DFT results

orthorhombic carbon dioxide (space group Pbcn), external pressure of 1 GPa by r²SCAN → mean electron mass 0.71 electron masses
cyclododecasulfur (sulfur), external pressure of 1.5 GPa by r2SCAN+D3(BJ) → mean electron mass 0.56 electron masses
hexagonal SrCsCO₃F (space group P6̄m2) by TASK → mean electron mass 1.43 electron masses
rhombohedral TiZrMg₂O₆ (space group R3), biaxially strained by +2.4% in the (112̄0) plane, cell otherwise fixed by GGA-PBEsol (remark: doubtful) → mean electron mass 3.54 electron masses
triclinic C₁₆H₁₁ClO (space group P1), biaxially strained by +1% in the (001) plane, cell otherwise fixed by rVV10 (remark: doubtful) → mean electron mass 6.46 electron masses
VNbO5 (space group P4/nmm), -0.75% uniaxial strain along [100] by rev-vdW-DF2 (remark: doubtful) → mean electron mass 1.52 electron masses
rhombohedral LaFAt₂ (space group R3m) by r2SCAN+D3(BJ) → mean electron mass 1.08 electron masses
monoclinic CaSbO₃ (space group C2/m) by M11-L → mean electron mass 0.48 electron masses